First-principles data

| Crystal | Space group | System | Theory | Remark | Result |
|---|---|---|---|---|---|
| second intermediate in the aqueous cleavage of the Si-O bond of SiF3-OSi(OH)3 (a cluster model of SiO2) by HO2⁻ (keeping its O-O bond) | - | 3 further explicit waters, etchant at 1 mol/L, associative path; at this point: adduct | B3LYP-D4/C-PCM | - | internuclear distance of the scissile Si–O bond to the leaving group 1.644 Å |
| non-crystalline InGaZnO$_4$ | - | O atom (bonded to 2 In, 1 Ga and 1 Zn; 3.27 Å from the defect) at an O vacancy holding one H (charge +1; as H on metal; the missing O was bonded to 1 Ga and 3 Zn; nearest metals Zn at 1.8 Å, Zn at 1.9 Å, Zn at 2.6 Å, Ga at 3.0 Å and In at 3.4 Å) | HSE06 on r2SCAN geometries | such values missed their lab check; a learned potential made the glass | ¹⁷O quadrupole coupling C_Q (eQV_zz/h) 2.95 MHz |
| an isolated pair of neutral Mn and Se atoms | - | lowest electronic state found, spin-unrestricted | scalar-relativistic r2SCAN | - | difference between the numbers of majority- and minority-spin electrons at 0.25 Å 1; difference between the numbers of majority- and minority-spin electrons at 0.3 Å 3; difference between the numbers of majority- and minority-spin electrons at 0.35 Å 1; difference between the numbers of majority- and minority-spin electrons at 0.4 Å 1; difference between the numbers of majority- and minority-spin electrons at 0.45 Å 1; difference between the numbers of majority- and minority-spin electrons at 0.5 Å 1 |
| the reaction MoHCp2* → MoH(Cp)* + (Cp)* on Mo(111) | - | - | RPBE//rev-vdW-DF2 | the barrier may be too low, as DFT didn't follow the whole path; the barrier may be far too high, as the path may not begin at the reactant's lowest pose | transition-state energy relative to the adsorbed reactant 0.99 eV |
| dissociative attachment process e + IrCl(PF₃)₂ → Cl⁻ + Ir(PF₃)₂ in the gas phase | - | - | ωB97M-V//ωB97X-D3(BJ) | not checked against measurements | thermodynamic energy threshold E$_{thr}$ at 0 K 0.84 eV |
| a-InGaZnO (In:Ga:Zn = 3:1:2) | - | O atom (bonded to 2 In and 1 Zn; to 3 In and 1 Zn without the defect; 2.83 Å from the defect) at interstitial H (charge +1; as a hydroxyl; nearest metals Zn at 2.4 Å, In at 2.7 Å, In at 2.7 Å, In at 2.7 Å and Ga at 3.4 Å) | LAK on r2SCAN geometries | such values missed their lab check; a learned potential made the glass | ¹⁷O quadrupole coupling C_Q (eQV_zz/h) 4.25 MHz |
| CaCu$_5$ | P6/mmm | - | RPBE | not checked against measurements | ballistic conductance per unit area across the (0001) plane 0.888 ×10¹⁵ S/m²; ballistic conductance per unit area across the (10-10) plane 0.609 ×10¹⁵ S/m²; ballistic conductance per unit area across the (11-20) plane 0.624 ×10¹⁵ S/m²; ballistic conductance per unit area across the (10-11) plane 0.822 ×10¹⁵ S/m²; orientation-averaged ballistic conductance per unit area 0.734 ×10¹⁵ S/m² |
| first transition state for Ti–O bond cleavage in Ti(OH)$_3$-OTi(OH)$_3$ (TiO$_2$ cluster model) by NH$_3$ in water | - | 3 further explicit waters, etchant at 1 mol/L, a path on which the metal first binds the new group; at this point: Ti-N forms | B3LYP-D4/C-PCM | - | internuclear distance of the scissile Ti–O bond to the leaving group 1.797 Å; imaginary frequency (absolute value) 171 1/cm; d(Ti–N) of the forming bond 3.009 Å; attack angle relative to the bond to the leaving group 171 degrees |
| α-cristobalite SiO2(101) with 4.9 single silanols per nm² | - | band of the bend of OH bonded to Si (the 2nd highest in wavenumber of 3 such; one mode per cell) at the reacting site after the step Mo(CO)6 → Mo(CO)5* + CO, 1.6 nm² cell | rev-vdW-DF2 | not checked against measurements; the product may have lower forms | infrared intensity per cell for polarization perpendicular to the surface 25 km/mol |
| gas-phase electron-impact dissociative ionization PHBr + e⁻ → H⁺ + PBr + 2e⁻ | - | - | PBE0-D3(BJ)//ωB97X-D3(BJ) | not checked against measurements | thermodynamic energy threshold E$_{thr}$ at 0 K 16.61 eV |
| polar dissociation of an isolated SiF$_2$BrI molecule to SiF$_2$Br⁺ and I⁻ by electron impact | - | - | B2GP-PLYP-D3(BJ)//ωB97X-D3(BJ) | not checked against measurements | thermodynamic energy threshold E$_{thr}$ at 0 K 8.67 eV |
| gaseous Te(NMe2)⁻ | - | singlet, anion of: (dimethylamido)tellurium | ωB97X-D3(BJ) | - | d(Te–N) 2.096 Å |